At the B3LYP-D4/C-PCM level, the intermediate in the aqueous oxidation of the Si-C bond of Si(OH)2F-CH3 (a cluster model of a low-k organosilicate) by peracetic acid (3 further explicit waters, etchant at 1 mol/L, multistep oxidation; at this point: adduct) shows a length of the Si–C bond to the leaving group of 1.869 Å.
At the ωB97X-D3(BJ) level, the reactant complex of the gas-phase reaction Al(CH3CH(CH3)O)(CH3)2 + Si(OH)3(Si(OH)3) → Al(CH3CH(CH3)O)(Si(OH)3)(CH3) + Si(OH)3(CH3) (singlet; second reactant: a molecular model of an oxygen vacancy, which is an Si-Si bond; surface modeled: silica) shows a Si-C internuclear distance for the bond formed in going from reactants to products of 4.53 Å and a Mayer bond order of the Si–C bond formed in the reaction of 0.00.